DFT results

Calculations on Sr3TaO6 (space group P21/c, No. 14) with r2SCAN meta-GGA yield a fractional change in magnetic moment per fractional change in volume of 0.21 and a bulk modulus under hydrostatic loading of 106 GPa. With r2SCAN+U, we obtain for V9O17 (space group P-1) a fractional change in magnetic moment per fractional change in volume of 0.37 and a bulk modulus under hydrostatic loading of 213 GPa. Calculations on TiFe4Sn (space group F-43m, No. 216) with r2SCAN meta-GGA yield a fractional change in magnetic moment per fractional change in volume of 1.03 and a bulk modulus under hydrostatic loading of 137 GPa. With r2SCAN meta-GGA, we obtain for CrRh4Ga3 (space group R-3m) a fractional change in magnetic moment per fractional change in volume of 0.73 and a bulk modulus under hydrostatic loading of 205 GPa. Calculations on MnCoPt2 (space group P4/mmm) with r2SCAN meta-GGA yield a fractional change in magnetic moment per fractional change in volume of 0.54 and a bulk modulus under hydrostatic loading of 190 GPa. With r2SCAN meta-GGA, we obtain for Co2Ni6Ir (space group C2/m) a fractional change in magnetic moment per fractional change in volume of 0.62 and a bulk modulus under hydrostatic loading of 228 GPa. With r2SCAN meta-GGA, we obtain for Sc3VO (space group P4/mmm) a fractional change in magnetic moment per fractional change in volume of 0.33 and a bulk modulus under hydrostatic loading of 94.3 GPa. With r2SCAN meta-GGA, we obtain for Ti5NbZn4 (space group P4/mmm, No. 123) a fractional change in magnetic moment per fractional change in volume of 4.51 and a bulk modulus under hydrostatic loading of 113 GPa. With r2SCAN meta-GGA, we obtain for PrCo3Ga2 (space group P6/mmm, No. 191) (remark: 4f moments left out) a fractional change in magnetic moment per fractional change in volume of 1.71 and a bulk modulus under hydrostatic loading of 118 GPa. Calculations on BaIr2Cu (space group R3m, No. 160) with r2SCAN meta-GGA yield a fractional change in magnetic moment per fractional change in volume of 1.67 and a bulk modulus under hydrostatic loading of 87.2 GPa. With r2SCAN+U, we obtain for BaLaBiFeO6 (space group Cm, No. 8) a fractional change in magnetic moment per fractional change in volume of 0.11 and a bulk modulus under hydrostatic loading of 139 GPa. Calculations on Mn7Pd9 (space group I4/mmm, No. 139) with r2SCAN meta-GGA yield a fractional change in magnetic moment per fractional change in volume of 0.38 and a bulk modulus under hydrostatic loading of 145 GPa.